Simulation summary

Q: What does r²SCAN give for a (110)-oriented surface of Mo-Co-Al compound MoCo2Al [Fm-3m, cubic] (10.3 Å thick layer)?
A: The average nearest-neighbour interatomic distance is 2.469 Å, the geometric slab thickness excluding atomic radii is 8.462 Å and the minimum atomic pair distance r_min is 2.403 Å.

Task: estimate the r²SCAN result for a (110)-oriented surface of Ti-Pd compound Ti2Pd3 [Cmcm, orthorhombic] (8.9 Å thick layer).
Answer: average nearest-neighbour interatomic distance 2.543 Å, geometric slab thickness excluding atomic radii 7.941 Å and minimum atomic pair distance r_min 2.482 Å

Q: What does HSE give for a (001)-oriented surface of RbSb2Se4 [P-1, triclinic] (9.3 Å thick layer)?
A: The average nearest-neighbour interatomic distance is 2.661 Å, the geometric slab thickness excluding atomic radii is 7.914 Å and the minimum atomic pair distance r_min is 2.463 Å.

Q: What does HSE give for a (100)-oriented surface of TiSiO4 [P-421m, tetragonal] (4.4 Å thick layer)?
A: The average nearest-neighbour interatomic distance is 1.727 Å, the geometric slab thickness excluding atomic radii is 3.977 Å and the minimum atomic pair distance r_min is 1.680 Å.

Q: What does GGA-PBEsol give for a thin film exposing the (010) face of SrAu2AgGe (strontium gold silver germanide) (~9 Å slab cut parallel to {100} of the tetragonal parent structure, with Pb occupying the outermost Ge sites)?
A: The average nearest-neighbour interatomic distance is 2.746 Å, the height difference Δz between the highest and lowest atoms is 8.961 Å and the minimum distance d_min from a substitution site to any atom in the rest of the slab is 2.755 Å.

Q: What does GGA-PBEsol give for a (010)-oriented surface of InAlBP3 [Imm2, orthorhombic] (3.7 Å thick layer)?
A: The average nearest-neighbour interatomic distance is 2.139 Å, the geometric slab thickness excluding atomic radii is 3.531 Å and the minimum atomic pair distance r_min is 1.895 Å.

Task: estimate the r²SCAN result for the (001) surface of Pd2Ge3 [Pnma] (12.6 Å film).
Answer: average nearest-neighbour interatomic distance 2.474 Å, geometric slab thickness excluding atomic radii 11.85 Å and minimum atomic pair distance r_min 2.414 Å

Task: estimate the r²SCAN result for a (101)-oriented surface of Ca-Sc-Ga compound CaSc4Ga5 [P4/mmm, tetragonal] (9.9 Å thick layer).
Answer: average nearest-neighbour interatomic distance 2.847 Å, geometric slab thickness excluding atomic radii 8.947 Å and minimum atomic pair distance r_min 2.744 Å

Q: What does HSE give for a (11-20)-oriented surface of Na2CdSTe [P3m1, trigonal] (6.8 Å thick layer)?
A: The average nearest-neighbour interatomic distance is 2.663 Å, the geometric slab thickness excluding atomic radii is 4.985 Å and the minimum atomic pair distance r_min is 2.441 Å.

Q: What does GGA-PBEsol give for a thin film exposing the (101) face of La3Ta2N6 (lanthanum tantalum nitride) (~12 Å thick, outermost Ta replaced by V)?
A: The average nearest-neighbour interatomic distance is 2.093 Å, the height difference Δz between the highest and lowest atoms is 10.93 Å and the minimum distance d_min from a substitution site to any atom in the rest of the slab is 1.741 Å.

Task: estimate the r²SCAN result for a (11-20)-oriented surface of Co-Au-Cu-Sn compound Co2AuCu3Sn6 [P312, trigonal] (10.6 Å thick layer).
Answer: average nearest-neighbour interatomic distance 2.549 Å, geometric slab thickness excluding atomic radii 9.182 Å and minimum atomic pair distance r_min 2.497 Å

Q: What does r²SCAN give for a (010)-oriented surface of La-Ni-Au compound LaNiAu2 [Cmcm, orthorhombic] (14.6 Å thick layer)?
A: The average nearest-neighbour interatomic distance is 2.700 Å, the geometric slab thickness excluding atomic radii is 13.21 Å and the minimum atomic pair distance r_min is 2.584 Å.

Q: What does r²SCAN give for the (001) surface of CrAl12 [Im-3] (11.2 Å film)?
A: The average nearest-neighbour interatomic distance is 2.625 Å, the geometric slab thickness excluding atomic radii is 9.958 Å and the minimum atomic pair distance r_min is 2.594 Å.

Task: estimate the r²SCAN result for a (101)-oriented surface of Ba-Mg compound Ba3Mg2 [P4/mmm, tetragonal] (16.8 Å thick layer).
Answer: average nearest-neighbour interatomic distance 3.741 Å, geometric slab thickness excluding atomic radii 15.99 Å and minimum atomic pair distance r_min 3.214 Å

Task: estimate the r²SCAN result for a (001)-oriented surface of Sr-Pd-Bi compound SrPd4Bi2 [P42/mnm, tetragonal] (10.9 Å thick layer).
Answer: average nearest-neighbour interatomic distance 2.798 Å, geometric slab thickness excluding atomic radii 9.027 Å and minimum atomic pair distance r_min 2.650 Å

Task: estimate the HSE result for a (001)-oriented surface of CuBiO3 (copper bismuth oxide) [P21/c, monoclinic] (12.6 Å thick layer).
Answer: average nearest-neighbour interatomic distance 1.878 Å, geometric slab thickness excluding atomic radii 11.33 Å and minimum atomic pair distance r_min 1.780 Å

Q: What does r²SCAN give for a (101)-oriented surface of La2NiAl4Ge2 (lanthanum nickel aluminum germanide) [I4/mmm, tetragonal] (16.6 Å thick layer)?
A: The average nearest-neighbour interatomic distance is 2.650 Å, the geometric slab thickness excluding atomic radii is 15.68 Å and the minimum atomic pair distance r_min is 2.359 Å.

Task: estimate the r²SCAN result for a (110)-oriented surface of Y-Zr-Ru compound YZr4Ru5 [P4/mmm, tetragonal] (6.9 Å thick layer).
Answer: average nearest-neighbour interatomic distance 2.748 Å, geometric slab thickness excluding atomic radii 5.139 Å and minimum atomic pair distance r_min 2.643 Å

Task: estimate the r²SCAN result for a (10-10)-oriented surface of MoVC2 (molybdenum vanadium carbide) [P-3m1, trigonal] (5.0 Å thick layer).
Answer: average nearest-neighbour interatomic distance 2.027 Å, geometric slab thickness excluding atomic radii 3.609 Å and minimum atomic pair distance r_min 1.967 Å

Q: What does r²SCAN give for a (10-10)-oriented surface of Y-Ir-Ni-Al compound Y3Ir2NiAl3 [P-62m, hexagonal] (6.0 Å thick layer)?
A: The average nearest-neighbour interatomic distance is 2.646 Å, the geometric slab thickness excluding atomic radii is 4.757 Å and the minimum atomic pair distance r_min is 2.537 Å.

Task: estimate the HSE result for a (11-20)-oriented surface of Y2LuScO6 (yttrium lutetium scandium oxide) [P-6m2, hexagonal] (5.4 Å thick layer).
Answer: average nearest-neighbour interatomic distance 2.083 Å, geometric slab thickness excluding atomic radii 3.683 Å and minimum atomic pair distance r_min 1.940 Å

Task: estimate the r²SCAN result for the (110) surface of TaMoN [P4/nmm] (10.8 Å film).
Answer: average nearest-neighbour interatomic distance 2.155 Å, geometric slab thickness excluding atomic radii 8.907 Å and minimum atomic pair distance r_min 2.072 Å

Q: What does r²SCAN give for a (010)-oriented surface of TaNbMoP3 (tantalum niobium molybdenum phosphide) [Cm, monoclinic] (4.9 Å thick layer)?
A: The average nearest-neighbour interatomic distance is 2.434 Å, the geometric slab thickness excluding atomic radii is 3.829 Å and the minimum atomic pair distance r_min is 2.250 Å.

Task: estimate the r²SCAN result for a (100)-oriented surface of Cr-Fe compound Cr4Fe5 [I4/mmm, tetragonal] (8.3 Å thick layer) (remark: doubtful).
Answer: average nearest-neighbour interatomic distance 2.466 Å, geometric slab thickness excluding atomic radii 7.744 Å and minimum atomic pair distance r_min 2.425 Å